gaseous CoCp(CO)(CNMe), name: carbonyl(cyclopentadienyl)(methyl isocyanide)cobalt | G0W0@ωB97X-D3(BJ)//ωB97X-D3(BJ) (remark: not checked against measurements) | binding energy of occupied level 13 (counted from the highest, with levels of like energy grouped): 14.7 eV | binding energy of occupied level 14 (counted from the highest, with levels of like energy grouped): 15.2 eV | binding energy of occupied level 15 (counted from the highest, with levels of like energy grouped): 16.4 eV | binding energy of occupied level 16 (counted from the highest, with levels of like energy grouped): 17.3 eV | binding energy of occupied level 17 (counted from the highest, with levels of like energy grouped): 17.7 eV | binding energy of occupied level 18 (counted from the highest, with levels of like energy grouped): 17.7 eV
gaseous Ru(chd), name: (1,3-cyclohexadiene)ruthenium | G0W0@ωB97X-D3(BJ)//ωB97X-D3(BJ) (remark: not checked against measurements) | binding energy of occupied level 13 (counted from the highest, with levels of like energy grouped): 19.0 eV | binding energy of occupied level 14 (counted from the highest, with levels of like energy grouped): 19.5 eV | binding energy of occupied level 15 (counted from the highest, with levels of like energy grouped): 22.6 eV | binding energy of occupied level 16 (counted from the highest, with levels of like energy grouped): 23.3 eV | binding energy of occupied level 17 (counted from the highest, with levels of like energy grouped): 25.5 eV
gaseous ZrCl3(hmds), name: (bis(trimethylsilyl)amido)trichlorozirconium | G0W0@ωB97X-D3(BJ)//ωB97X-D3(BJ) (remark: not checked against measurements) | binding energy of occupied level 13 (counted from the highest, with levels of like energy grouped): 14.1 eV | binding energy of occupied level 14 (counted from the highest, with levels of like energy grouped): 14.4 eV | binding energy of occupied level 15 (counted from the highest, with levels of like energy grouped): 14.9 eV | binding energy of occupied level 16 (counted from the highest, with levels of like energy grouped): 15.1 eV | binding energy of occupied level 17 (counted from the highest, with levels of like energy grouped): 15.5 eV | binding energy of occupied level 18 (counted from the highest, with levels of like energy grouped): 16.8 eV
gaseous BF3(SMe2), name: (dimethyl sulfide)trifluoroboron | G0W0@ωB97X-D3(BJ)//ωB97X-D3(BJ) | binding energy of occupied level 13 (counted from the highest, with levels of like energy grouped): 19.3 eV
gaseous AlMe(OiPr), name: isopropoxo(methyl)aluminium | G0W0@ωB97X-D3(BJ)//ωB97X-D3(BJ) (remark: not checked against measurements) | binding energy of occupied level 13 (counted from the highest, with levels of like energy grouped): 16.7 eV | binding energy of occupied level 14 (counted from the highest, with levels of like energy grouped): 19.3 eV | binding energy of occupied level 15 (counted from the highest, with levels of like energy grouped): 21.9 eV | binding energy of occupied level 16 (counted from the highest, with levels of like energy grouped): 22.4 eV | binding energy of occupied level 17 (counted from the highest, with levels of like energy grouped): 24.4 eV | binding energy of occupied level 18 (counted from the highest, with levels of like energy grouped): 30.1 eV
gaseous OsO2Cl, name: chlorodioxoosmium | G0W0@ωB97X-D3(BJ)//ωB97X-D3(BJ) (remark: not checked against measurements) | binding energy of occupied level 13 (counted from the highest, with levels of like energy grouped): 15.6 eV | binding energy of occupied level 14 (counted from the highest, with levels of like energy grouped): 16.3 eV | binding energy of occupied level 15 (counted from the highest, with levels of like energy grouped): 16.7 eV | binding energy of occupied level 16 (counted from the highest, with levels of like energy grouped): 26.0 eV | binding energy of occupied level 17 (counted from the highest, with levels of like energy grouped): 29.7 eV | binding energy of occupied level 18 (counted from the highest, with levels of like energy grouped): 30.7 eV
gaseous SnCl2I, name: dichloroiodotin | G0W0@ωB97X-D3(BJ)//ωB97X-D3(BJ) (remark: not checked against measurements) | binding energy of occupied level 13 (counted from the highest, with levels of like energy grouped): 16.6 eV | binding energy of occupied level 14 (counted from the highest, with levels of like energy grouped): 21.7 eV | binding energy of occupied level 15 (counted from the highest, with levels of like energy grouped): 24.9 eV | binding energy of occupied level 16 (counted from the highest, with levels of like energy grouped): 25.3 eV
gaseous W(C2Me2)(CO)5, name: (2-butyne)pentacarbonyltungsten | G0W0@ωB97X-D3(BJ)//ωB97X-D3(BJ) (remark: not checked against measurements) | binding energy of occupied level 13 (counted from the highest, with levels of like energy grouped): 16.5 eV | binding energy of occupied level 14 (counted from the highest, with levels of like energy grouped): 16.6 eV | binding energy of occupied level 15 (counted from the highest, with levels of like energy grouped): 18.2 eV | binding energy of occupied level 16 (counted from the highest, with levels of like energy grouped): 18.6 eV | binding energy of occupied level 17 (counted from the highest, with levels of like energy grouped): 19.1 eV | binding energy of occupied level 18 (counted from the highest, with levels of like energy grouped): 22.2 eV